DFT results

Within transition-state theory on ωB97M-V//r2SCAN+rVV10, tricarbonyl(trimethylenemethane)ruthenium adsorbed on a full inhibitor layer of octylphosphonic acid (bound by OctPO3H2 + OH* → PC8H18O3* + H2O; 4.1 per nm²), less one molecule per cell, on amorphous SiO2 with 4.1 OH/nm² (lateral cell area: 1.45 nm²) (remark: not checked against measurements; one patch of a glass that a learned potential made; the reference layer relaxed to a lower form; the slab has a lower form; with estimated vibrations) is found to have a log10 of the rate constant for non-dissociative desorption in s⁻¹ at 150 °C of 11.5 and a log10 of the rate constant for non-dissociative desorption in s⁻¹ at 250 °C of 12.6.